NaLiHg (#187) (on the lattice of NaAuHg) was studied in RPBE, where its bulk modulus B equals 22 GPa.